Calculated properties

crystal, symmetry, case, method, remark, result
Mg₂Pd₃Cu₃, Pmmm, "Ag(Cu) center (next to 4 Cu, 4 Mg and 4 Pd), 1 out of 12", r2SCAN+SOC, doubtful: it includes the strain energy of another functional's geometry, ΔE_sub -0.1 eV
LaYBC₂, I4mm, "(100) face, d_slab = 5.6 Å", WC, -, DOS within ~0.2 eV of EF 0.663 states/eV per atom
CoNiGe, Pmc2₁, "V(Ni)⁰ center (next to 4 Co, 5 Ge and 4 Ni), 24-atom supercell", r2SCAN, -, DOS within ~0.4 eV of EF 0.774 states/eV per atom
Fe3Si, Fm-3m, "Re substituting for Fe (next to 8 Fe), 1 in 24", r2SCAN, -, DOS within ~0.4 eV of EF 0.747 states/eV per atom; electron spin polarization in an energy window around EF -31.51 %; total spin moment ms of the cell 50.67 Bohr magnetons; maximum atom-resolved spin moment 2.678 Bohr magnetons
In₂Ga₂BAs₅, R3m, "(112̄0) face, d_slab = 8.0 Å", HSE06, -, computed minimum direct energy gap 1.602 eV
Cd₆SeTe₅, P3m1, "V(Cd)⁰ center (site 4 of 6), 36-atom supercell", LDA, -, total spin moment ms of the cell 0.082 Bohr magnetons; maximum atom-resolved spin moment 0.009 Bohr magnetons
In₂Al₃P₃As₂, Cm, -, LDA, doubtful: it includes the strain energy of another functional's geometry, enthalpy of formation -0.4 eV atom⁻¹
Hf₄RuRh₃, I4/mmm, "(100) face, d_slab = 4.5 Å", r2SCAN, -, DOS within ~0.2 eV of EF 0.644 states/eV per atom
SrLaPd₂As₂, P3̄m1, "K(Sr) center, 1 out of 4", SevenNet-l3i5 (machine-learned potential), -, ΔE_sub 1.8 eV
Zr₂TaC₂N, P3m1, "(112̄0) face, d_slab = 4.8 Å", PBEsol, -, DOS within ~0.2 eV of EF 0.460 states/eV per atom
MnP-type PdSi, Pnma, "(110) surface, 4.4 Å film", r2SCAN, doubtful, DOS within ~0.2 eV of EF 0.378 states/eV per atom
Hf₂TiPd₄As₄, P1, "Lu(Hf) center (15-fold site), 1 out of 6", r2SCAN, -, ΔE_sub -0.6 eV